We ran OFR2 on orthorhombic In3 Rh1 (Pnma) (P = 4 GPa) (remark: doubtful: it includes the strain energy of another functional's geometry) and found that its enthalpy relative to the P42/mnm phase is -19.41 meV atom⁻¹.

We ran SCAN on orthorhombic CS₂ (carbon bisulfide) (Pbcn) (P = 1.5 GPa) (remark: doubtful: it includes the strain energy of another functional's geometry) and found that its enthalpy relative to the P42/mnm phase is -9.67 meV atom⁻¹.

When tetragonal CSe₂ (carbon diselenide) (P4₂/mnm) (at a pressure of 2 GPa, P41212 starting geometry) is calculated with SOGGA11-X (remark: doubtful: it includes the strain energy of another functional's geometry), the enthalpy relative to the P42/mnm phase is -9.08 meV atom⁻¹.

We ran HISS on tetragonal CTe₂ (carbon ditelluride) (P4₁2₁2) (P = 2 GPa) (remark: doubtful: it includes the strain energy of another functional's geometry) and found that its enthalpy relative to the P42/mnm phase is -296.3 meV atom⁻¹.